DFT results

CaAg3Si2 in No. 65 by optB88-vdW → electronic density of states near the Fermi level (within about 0.2 eV) 0.334 states/eV per atom